Computed values

Calculations on an O atom (bonded to 2 In and 1 Ga at 1.84 to 2.16 Å) in amorphous In-Ga-Zn oxide (In:Ga:Zn = 1:3:2) (defect-free, quenched sample 3) with HSE06 on r2SCAN geometries (remark: such values missed their lab check; a learned potential made the glass) yield a quadrupole coupling C_Q of ¹⁷O of 5.61 MHz.

Calculations on the reaction [C2H3O2]* + HfCl4 → Cl* + [C2H3O2]HfCl3* at a full inhibitor layer of acetic acid (bound by AcOH → C2H3O2* + ½ H2; 6.7 per nm²), less one molecule per cell, on Cu (111), bare (surface cell area 1.48 nm²) with rev-vdW-DF2//r2SCAN+rVV10 (remark: not checked against measurements) yield a reaction energy (from the separated reactants to the adsorbed products) of -1.52 eV.

With rev-vdW-DF2, we obtain for the band of the antisymmetric N-C stretch of CH3 bonded to N (mixed with the rock of CH3 bonded to N; 2 modes per cell) at the reacting site after the step Si-H* + HfCp(NMe2)3 → Si-Hf(C5H5)(NMe2)2* + HNMe2 on H-terminated Si(100)-(2×1) (one H per dimer atom) (1.2 nm² surface cell) (remark: the product may have lower forms) a harmonic wavenumber (intensity-weighted mean) of 1146 cm-1.

With rev-vdW-DF2//PBE0-D3(BJ), we obtain for the gas-phase reaction AlH2(EtCp) → AlH2 + EtCp (remark: not checked against measurements) a reaction enthalpy at 298 K of 311.2 kJ/mol.